WMoCl6 (space group P-31c) by r2SCAN+U+rVV10 => calculated density 4.24 g/cm³, energy above the lowest-energy combination of other phases 0 meV atom⁻¹
Ni2Mn3F10 (space group C2/m) by r2SCAN+U => calculated density 4.23 g/cm³, energy above the lowest-energy combination of other phases 27 meV atom⁻¹
Pb2NiPoO6 (space group C2/m) by r2SCAN+U => calculated density 9.57 g/cm³, energy above the lowest-energy combination of other phases 122 meV atom⁻¹
Cs3MnF6 (space group I4/mmm) by r2SCAN+U => calculated density 4.44 g/cm³, energy above the lowest-energy combination of other phases 16 meV atom⁻¹
Cs4AuCl5 (space group Amm2) by r2SCAN+rVV10 => calculated density 4.62 g/cm³, energy above the lowest-energy combination of other phases 49 meV atom⁻¹, cohesive energy 3.27 eV per atom
CoSiP (space group Pmn21) by r2SCAN => calculated density 5.07 g/cm³, energy above the lowest-energy combination of other phases 155 meV atom⁻¹, cohesive energy 4.57 eV per atom, DOS at E_F 0.24 per eV per atom
NaMn(CN)3 (space group R-3) by r2SCAN => calculated density 2.23 g/cm³, energy above the lowest-energy combination of other phases 193 meV atom⁻¹, cohesive energy 5.33 eV per atom
rubidium aluminate (RbAlO2) (space group Fd-3m) by r2SCAN => calculated density 3.71 g/cm³, energy above the lowest-energy combination of other phases 17 meV atom⁻¹, cohesive energy 5.27 eV per atom
Zr2FeP2 (space group P63mc) by r2SCAN+rVV10 => calculated density 6.23 g/cm³, cohesive energy 5.98 eV per atom, DOS at E_F 0.225 per eV per atom
ScW2CoB4 (space group Immm) by PBE => calculated density 9.78 g/cm³, energy above the lowest-energy combination of other phases 273 meV atom⁻¹, cohesive energy 6.70 eV per atom, DOS at E_F 0.40 per eV per atom
BaZnS2 (space group I-42d) by r2SCAN => calculated density 4.45 g/cm³, energy above the lowest-energy combination of other phases 105 meV atom⁻¹, cohesive energy 3.97 eV per atom
GdHSe (space group P-6m2) by PBE => calculated density 7.60 g/cm³, energy above the lowest-energy combination of other phases -131 meV atom⁻¹, cohesive energy 4.31 eV per atom